First-principles data

Task: estimate the HSE result for Hf_Mo–H_ad complex in free-standing monolayer 2H-MoS₂ (remark: the same atoms are lower as another defect; a lower bound, as the guest's own compounds aren't counted; not checked against measurements).
Answer: Mo-rich formation energy of the neutral defect, with Hf and H chemical potentials set by hcp Hf and gaseous H₂ -0.01 eV and S-rich formation energy of the neutral defect, with Hf and H chemical potentials set by hcp Hf and gaseous H₂ -2.93 eV

Q: What does HSE give for Y_Se in free-standing monolayer 1T-PtSe₂ (remark: depends on the cell's size; the same atoms are lower as another defect; a hybrid suits the metal reservoir poorly; not checked against measurements)?
A: The formation energy when neutral (from hcp Y and solid Se) is -0.32 eV.